Task: estimate the HSE06 result for an oxygen dopant on a nitrogen site (site 2 of 8) in monoclinic HfW₃Mo₄N₈ [Pm] (1-in-16 replacement) (remark: doubtful: it includes the strain energy of another functional's geometry).
Answer: substitution energy -1.49 eV

Q: What does PBEsol give for a vanadium dopant on a titanium site in LN-type zinc metatitanate (1-in-8 replacement)?
A: The substitution energy is 2.56 eV.

Q: What does r2SCAN+D3(BJ) give for an ultrathin sheet of BiSbTe₂Se?
A: The electron affinity (EA) is 4.61 eV.

Q: What does LDA give for the (001) surface plane of tetragonal Ba₂AgO₄ [I4/mmm] (12.9 Å thick film)?
A: The density of states within about 0.2 eV of the Fermi energy is 0.523 states/eV per atom.

Q: What does HSE06 give for rhombohedral CaIn₂PbBr₆ [R3] (remark: doubtful)?
A: The average electron effective mass is 1.09 m0.

Task: estimate the MGGAC result for a neutral nitrogen-site vacancy in triclinic ordered Hg₀.₅Zn₀.₅C₂N₂Se₂ [P1] (28-atom host supercell).
Answer: net magnetic moment of the simulation cell (spin only) 0.994 Bohr magnetons and largest local magnetic moment (spin contribution) 0.405 Bohr magnetons

Q: What does r2SCAN give for the (101) surface of W4Rh5Zn [P4/mmm] (8.2 Å film)?
A: The calculated VBM–CBM gap is 0.00 eV.

Task: estimate the r2SCAN+D3(BJ)+SOC result for the (001) surface of WRh3 [Pmmn] (14.2 Å film).
Answer: calculated VBM–CBM gap 0.00 eV

Q: What does MACE-MPA-0 (machine-learned potential) give for a neutral Mg vacancy in MgAu3Cu [C2/c] (30-atom cell, from the pure elements)?
A: The ΔEf is 1.77 eV.

Q: What does MS2 give for the (010) surface plane of monoclinic Pb₃S₂Se [P2₁/m] (8.4 Å thick film)?
A: The electron affinity (EA) is 3.21 eV.

Q: What does r2SCAN give for a tungsten dopant on a hafnium site in hexagonal HfMoN₂ [P6̄m2] (25% W doping)?
A: The density of states within about 0.4 eV of the Fermi energy is 0.419 states/eV per atom.

Q: What does PBEsol give for Ti5Co7 [P-3m1]?
A: The volume is 12.3 Å3/atom.